Calculated properties

Formula  Case  Functional  Remark  Surface coverage giving the lowest energy per molecule, out of 2.48 and 3.73 [molecules/nm²]
bare (001)-oriented monoclinic ZrO2 surface  ordered monolayer of the alcohol C18H38O (R-OH → RO* + H*, R = octadecyl, H* on a surface anion)  optB88-vdW on rev-vdW-DF2 geometries  this kind of calculation missed its lab check  3.73